Calculated properties

Calculations on CeLaSb₂Te₂ (space group P4mm) with PET-OMat-S (machine-learned potential) yield a volume of 30.6 A^3/atom. Calculations on YSc4AlN6 (space group P4mm) (-2% biaxial strain in the (001) plane) with PBEsol yield a volume of 11.1 A^3/atom.